Computed values

Crystal & System & Theory & Remark & Result \\
\hline
SiO2 on Si(001) under 1.5% biaxial compression & interstitial H (charge +1; 8.1 Å into the Si from the interface; nearest its centre are H at 0.0 Å, Si at 1.6 Å and Si at 1.6 Å) in a stack & PBEsol on HSE06 geometries & atoms' shifts narrowly missed their lab check; one small model of the interface & initial-state Si 2p binding-energy shift caused by the defect (mean over 2 atoms 1.6 Å from the defect's centre) 0.95 eV; initial-state Si 2p binding-energy shift caused by the defect (one atom 2.8 Å from the defect's centre) 0.34 eV; initial-state Si 2p binding-energy shift caused by the defect (one atom 2.9 Å from the defect's centre) 0.35 eV; initial-state Si 2p binding-energy shift caused by the defect (one atom 3.0 Å from the defect's centre) 0.36 eV; initial-state Si 2p binding-energy shift caused by the defect (one atom 3.1 Å from the defect's centre) 0.37 eV; initial-state Si 2p binding-energy shift caused by the defect (one atom 3.2 Å from the defect's centre) 0.39 eV \\
SiO$_{2}$ on Si$_{0.75}$Ge$_{0.25}$(001) pseudomorphic to Si & interstitial H (charge -1; 3.3 Å into the amorphous SiO2 from the interface; nearest its centre are H at 0.0 Å, H at 0.7 Å and O at 2.5 Å) in a stack & PBEsol on HSE06 geometries & atoms' shifts narrowly missed their lab check; one small model of the interface; the alloy is an ordered stand-in; a bond of the stack has broken & initial-state Si 2p binding-energy shift caused by the defect (one atom 3.1 Å from the defect's centre, the lower in value of 2 sorts there) -0.25 eV; initial-state Si 2p binding-energy shift caused by the defect (mean over 2 atoms 3.1 Å from the defect's centre, the higher in value of 2 sorts there) -0.08 eV; initial-state O 1s binding-energy shift caused by the defect (one atom 3.3 Å from the defect's centre) -0.13 eV; initial-state Si 2p binding-energy shift caused by the defect (one atom 3.5 Å from the defect's centre) -0.10 eV; initial-state Si 2p binding-energy shift caused by the defect (one atom 3.6 Å from the defect's centre) -0.12 eV; initial-state O 1s binding-energy shift caused by the defect (mean over 2 atoms 3.7 Å from the defect's centre) -0.15 eV \\
model 2 of SiO$_{2}$ on polar 4H-SiC surfaces & Si dangling bond (backed by three C) with added F (charge 0; 0.1 Å into the 4H-SiC from the interface at the Si face (0001) of 4H-SiC; nearest its centre are Si at 0.8 Å, F at 0.8 Å and C at 2.2 Å) in a stack & PBEsol on HSE06 geometries & atoms' shifts narrowly missed their lab check; one small model of the interface & initial-state Si 2p binding-energy shift caused by the defect (one atom 0.8 Å from the defect's centre) 0.72 eV; initial-state C 1s binding-energy shift caused by the defect (one atom 2.2 Å from the defect's centre, the lower in value of 2 sorts there) -0.02 eV; initial-state C 1s binding-energy shift caused by the defect (one atom 2.2 Å from the defect's centre, the higher in value of 2 sorts there) 0.04 eV; initial-state C 1s binding-energy shift caused by the defect (one atom 2.3 Å from the defect's centre) 0.02 eV; initial-state O 1s binding-energy shift caused by the defect (one atom 3.0 Å from the defect's centre) -0.06 eV; initial-state O 1s binding-energy shift caused by the defect (one atom 3.1 Å from the defect's centre, the lower in value of 2 sorts there) -0.19 eV \\